Computed values

Crystal, Case, Method, Remark, Result
4H-silicon carbide, "nickel interstitial defect (Ni_i), 4H polytype, charge +2, spin 1, about C3v symmetry, nucleus: C with 4 Si at 1.88 to 1.90 Å, 5.0 Å from the atom with the most spin, mean of 6 alike", DD-PBE0 on HSE06 geometries, -, isotropic ¹³C hyperfine coupling constant 1.61 MHz; axial component b of the carbon-13 hyperfine tensor (A∥ = a + 2b) 0.33 MHz; spin-up minus spin-down electron count in the atom's Voronoi cell 0.005 electrons
cubic diamond (carbon), "divacancy (V_C–V_C), charge +1, spin 1/2, about Cs symmetry, nucleus: C with 4 C at 1.54 to 1.56 Å, 4.4 Å from the atom with the most spin", HSE06, may be spin-contaminated, isotropic ¹³C hyperfine coupling constant -16.3 MHz; axial component b of the carbon-13 hyperfine tensor (A∥ = a + 2b) -2.69 MHz; spin-up minus spin-down electron count in the atom's Voronoi cell -0.022 electrons; site-projected net spin of s character (PAW sphere) -0.003 electrons; p-projected spin magnetization within the atom's PAW sphere -0.015 electrons